Calculated properties

Crystal, Symmetry, Case, Theory, Result
AgSO4, P-1, -3% biaxial strain in the (010) plane, AM05, D(E) averaged from about 0.4 eV below to about 0.4 eV above E_F 0.322 states/eV per atom
Rb2LiTlI4, P2/m, -, r2SCAN+rVV10+SOC, ΔH_f -1.5 eV atom⁻¹